crystal  space group  functional  lowest optical phonon at the zone centre (negative if imaginary) [cm⁻¹]
Bi$_{2}$PbSrCs$_{2}$  P-4m2, no. 115  DFT-PBEsol  24.40